First-principles data

When the (010) surface of UTi2O6 in C2/m (5.6 Å film) is calculated with MACE-MPA-0 (machine-learned potential), the surface energy is 0.8 J/m2. When the (11-20) surface of MnSb2O6 in P-31m (7.8 Å film) is calculated with DFT-PBEsol, the surface energy is 1.3 J/m2. When the (110) surface of Mg4Pd5Bi in P4/mmm (9.1 Å film) is calculated with MACE-MPA-0 (machine-learned potential), the surface energy is 0.9 J/m2. We ran BLYP on a (010) slab of La-Y-Ir-Ga compound LaYIrGa in Amm2, #38 (8.3 Å slab) (remark: doubtful: it includes the strain energy of another functional's geometry) and found that its surface energy is 0.8 J/m2. When the Pt3S4Te2 (010) surface in C2/m, #12 (11.3 Å slab) is calculated with mBEEF (remark: doubtful: it includes the strain energy of another functional's geometry), the surface energy is 0.7 J/m2. When the lead hafnium oxide (11-20) surface in R-3, #148 (5.6 Å slab) is calculated with rev-vdW-DF2 (remark: doubtful: it includes the strain energy of another functional's geometry), the surface energy is 1.0 J/m2. We ran PET-OMat-S (machine-learned potential) on the (11-20) surface of Ga2Al2BAs5 in R3m (5.8 Å film) and found that its surface energy is 0.5 J/m2. When a (010) slab of Ta-W compound Ta5W in Cmmm, #65 (13.8 Å slab) is calculated with r2SCAN+SOC (remark: doubtful: it includes the strain energy of another functional's geometry), the surface energy is 2.6 J/m2. We ran EAM (force field) on a (001) slab of Ni-Cu compound Ni2Cu in C2/c, #15 (8.1 Å slab) and found that its surface energy is 1.6 J/m2. We ran HSE03 on a (100) slab of Mg-Ag-Cu compound MgAg2Cu in I4/mmm, #139 (8.0 Å slab) (remark: doubtful: it includes the strain energy of another functional's geometry) and found that its surface energy is 1.0 J/m2. When the AlTa2C MAX phase (11-20) surface in P63/mmc, #194 (7.7 Å slab) is calculated with PET-OMat-S (machine-learned potential), the surface energy is 2.6 J/m2. When a (100) slab of LaIrRhSb2 (lanthanum iridium rhodium antimonide) in P4/nmm, #129 (4.6 Å slab) is calculated with DFT-PBEsol, the surface energy is 0.8 J/m2. We ran DFT-HSE06 on a (110) slab of PdAg2GaF6 (palladium silver gallium fluoride) in P-1, #2 (9.7 Å slab) (remark: doubtful: it includes the strain energy of another functional's geometry) and found that its surface energy is 0.1 J/m2. We ran MACE-MPA-0 (machine-learned potential) on the MnBaP2Se8 (10-10) surface in P-3, #147 (10.5 Å slab) and found that its surface energy is 0.0 J/m2. We ran r2SCAN+rVV10 on a (100) slab of Mn-Ni-Cu compound MnNiCu2 in I-4m2, #119 (5.4 Å slab) (remark: doubtful: it includes the strain energy of another functional's geometry) and found that its surface energy is 2.2 J/m2. When a (10-10) slab of Y3MnAl3Ge2 (yttrium manganese aluminum germanide) in P-62m, #189 (17.9 Å slab) is calculated with DFT-PBEsol (remark: not the ground state), the surface energy is 1.4 J/m2.